First-principles data

* scandium sesquitelluride (Sc2Te3), nanosheet, +1% uniaxial strain along a shortest lattice vector: PET-MAD-S 1.6 (machine-learned potential) (remark: without LO-TO splitting) top zone-centre optical mode 248 cm^-1
* NaCoF4 (space group Cmmm, no. 65), -1.5% biaxial strain in the (001) plane: MACE-MPA-0 (machine-learned potential) volume per atom 13.8 A^3/atom
* CoPd3Cu2Sn6 (space group P-3m1, no. 164), -3% uniaxial strain along [0001]: DFT-PBEsol total energy per atom referenced to zero strain 7.247 meV atom⁻¹, longitudinal stress in uniaxial tension (+) or compression (−) -4.593 GPa
* RhPtCo3Al10 (space group Pm, no. 6): rev-vdW-DF2 density of states N(E) averaged over approximately E_F ± 0.4 eV 0.422 states/eV per atom
* Pb4SSeTe2 (space group Pm, no. 6), at 0.5 GPa: DFT-PBE (remark: doubtful) CBM effective mass 0.47 m₀
* Hf2Ag (space group I4/mmm, no. 139): DFT-r2SCAN density of states N(E) averaged over approximately E_F ± 0.2 eV 0.354 states/eV per atom, Fermi-surface average of v_F 5.024 10⁵ m/s
* Mg3SeTe2 (space group Imm2, no. 44), -1.5% uniaxial strain along [100]: HSE06+D3(BJ) calculated minimum direct band gap 2.993 eV
* RuIrGeSi (space group P4mm): DFT-PBE volume per atom 13.8 A^3/atom
* copper indium ditelluride (CuInTe2) (space group R-3m, no. 166): SevenNet-l3i5 (machine-learned potential) (remark: without LO-TO splitting) top zone-centre optical mode 120 cm^-1
* ZrMoS4 (space group P-6m2, no. 187): DFT (LDA) ΔE_f -1.21 eV per atom
* Ni2Ga2N (space group P4/mmm, no. 123), on the lattice of Ni2Fe2N: DFT-r2SCAN density of states N(E) averaged over approximately E_F ± 0.2 eV 0.307 states/eV per atom, maximum spin magnetic moment on a single atom 0.000 Bohr magnetons
* Zn2STe (space group R3m, no. 160): AM05 calculated band-gap energy 0.30 eV [lab value: ZnS0.5Te0.5 (alloy): band gap = 2.36 eV]
* LuGa2AlO6 (space group Cm), -1.5% biaxial strain in the (001) plane: DFT-PBE maximum first-shell O–neighbour separation r_max 2.225 Å, strain perpendicular to the (001) plane 0.885 %
* Ag2HgGeS4 (space group I-4, no. 82): PET-MAD-S 1.6 (machine-learned potential) softest optical mode frequency at q = 0 (negative if unstable) 22.39 cm^-1
* CuPt-ordered InGaSb2 (space group R3m, no. 160): PET-OMAD-S+D3(BJ) (machine-learned potential) softest optical mode frequency at q = 0 (negative if unstable) 32.24 cm^-1
* RbAuSe (space group Cmcm, no. 63): DFT-r2SCAN hole effective mass (harmonic mean over directions) 0.805 m₀